Compound	Space group	Method	Calculated E_gap [eV]
InBP2	P-4m2	HSE06+D3(BJ)	0.91